Computed values

PET-OMat-S+D3(BJ) (machine-learned potential) predicts that trigonal CdZnNCl (space group P3m1) has a G_Hill of 7.91 GPa, an isotropic Young's modulus in the Voigt–Reuss–Hill (VRH) scheme of 22.48 GPa, an elastic stiffness constant C11 of 82.51 GPa, an elastic stiffness constant C12 of 68.15 GPa, an elastic stiffness constant C13 of 20.42 GPa and an elastic stiffness constant C33 of 64.09 GPa.
AM05+SOC gives rock-salt titanium mononitride a D(E) averaged from about 0.2 eV below to about 0.2 eV above EF of 0.416 states/eV per atom and an average Fermi velocity of 7.173 10⁵ m/s.
PBE+D3(BJ) gives hexagonal GaBNSb (space group P-6m2) an average volume per atom of 17 Å³ per atom.
GGA-PBE gives hexagonal La3Co13B2 (lanthanum cobalt boride) (space group P6/mmm) a net magnetization of 0.7 Bohr magnetons per atom.
PBE+D3(BJ) predicts that hexagonal BiNbC2 (bismuth niobium carbide) (space group P63mc) has a ΔHf of 0.8 eV/atom.
GGA-PBEsol predicts that Pb4C3Ge (space group P-4m2) (remark: without LO-TO splitting) has a highest Γ-point phonon frequency of 492 1/cm.
GGA-PBEsol predicts that a sheet of MoO3 (-1.5% biaxial strain in its plane) (remark: doubtful) has an electron effective mass of 0.47 m_0.
PBE+D3(BJ) predicts that hexagonal WS2 (tungsten disulphide) (space group P63/mmc) (+2% biaxial strain in the (0001) plane) has a static εr of 12.